First-principles data

## Pd₆AuAl [I4₁/amd]
r2SCAN results
formation energy: -0.35 eV per atom

## ScCo₇Ga₁₆ [C2/m]
r2SCAN results
formation energy: -0.17 eV per atom

## Ti₄CuAl₁₁ [I4/mmm]
r2SCAN results
formation energy: -0.44 eV per atom

## HoIrIn [P-62m]
r2SCAN results
formation energy: -0.83 eV per atom

## Mg₂Hf₄TiNbN₈ [I4/mmm]
r2SCAN results
formation energy: -1.71 eV per atom

## Ti3Ta2WO14 [P21/m]
r2SCAN+rVV10 results
formation energy: -3.05 eV per atom

## KMg₃Sn₂Sb₃O₁₅ [P3̄]
r2SCAN+rVV10 results
formation energy: -2.09 eV per atom

## Cd2TeSe [P-4m2]
HSE06+D3 results
formation energy: -0.57 eV per atom

## TiTaVO₆ [P4₂nm]
r2SCAN+U results
formation energy: -3.07 eV per atom

## BaMg₂AsN [Cmcm]
r2SCAN results
formation energy: -0.89 eV per atom

## neodymia [Ia3̄]
HSE06 results
formation energy: -3.46 eV per atom
measured: Nd2O3 (A-type (hexagonal), P-3m1): formation enthalpy = -1808 kJ/mol (298.15 K, combustion calorimetry)

## YNbN₂ [P6₃/mmc]
r2SCAN results
formation energy: -1.65 eV per atom